Crystal	System	Method	d<sub>av</sub>(Sn–O_phosphoryl) [Å]	Mean Sn–O(hydroxo) distance [Å]	⟨r(Sn–OH2)⟩ [Å]	Total number of HBs donated to the outer solvating waters	Count of accepted hydrogen bonds from outer-sphere water
aqueous [Sn(C2H6O7P2)(OH)(H2O)]⁻	seesaw, singlet, ligand bound by 2 phosphoryl O, protonated at alcohol O and phosphoryl O ×2; ligand, in any protonation state: 1-hydroxyethane-1,1-diphosphonate	B3LYP-D4/C-PCM with 12 explicit outer waters	2.280	2.146	2.690	3	9